compound, system, functional, remark, "core-level Ti 2p3/2 binding energy (from the Fermi level, calibrated to one measured line) [eV]"
clean TiN(100), "surface Ti atom (bonded to 5 N, and to S of the adsorbate; level with the adsorbate-free surface's top heavy atom; one of 2 alike) beside the adsorbed product of the step H2S → SH* + H* (H2S dissociates at a bond to H), surface concentration Γ = 0.86 nm⁻²", PBEsol ΔSCF on r2SCAN+rVV10 geometries, "its lab check passed, but had no case like this; its calibration, in a metal, may not carry over; the product may have lower forms", 454.99